DFT results

r2SCAN+D3(BJ) gives KSnFI2 (space group P21/m) (remark: doubtful) an average electron effective mass of 0.81 mₑ.

r²SCAN gives monoclinic Pt2SnS6 (space group C2/m) an average electron effective mass of 0.62 mₑ.